When a surface Al atom (bonded to 5 O, and to F of the adsorbate; 5.5 Å below the adsorbate-free surface's top heavy atom) beside reacted HF (split into F (on Al) and H (on O)) on a-Al₂O₃ with F coverage of 7.2 nm⁻² (surface coverage 0.90 nm⁻²) is calculated with HSE06 ΔSCF on r2SCAN+rVV10 geometries (remark: its lab check passed, but had no case like this; one small patch, and a learned potential made the glass; the surface is metastable, as it has a lower form; its calibration, in a metal, may not carry over; other products may be lower), the Al 2p3/2 BE (vs. E_vac of the adsorbate-free surface, one-point calibration to experiment) is 81.19 eV. We ran PBEsol ΔSCF on r2SCAN+rVV10 geometries on an Al atom (bonded to C and 2 Cl, and to Si of the surface) of intact adsorbed AlMeCl2 on adsorbate-free Si(100) with buckled Si-Si dimers in a p(2×2) arrangement (surface coverage 0.85 nm⁻²) (remark: its lab check passed, but had no case like this; its calibration, in a metal, may not carry over; at best metastable, as a reacted form is lower) and found that its Al 2p3/2 BE (vs. E_vac of the adsorbate-free surface, one-point calibration to experiment) is 79.20 eV.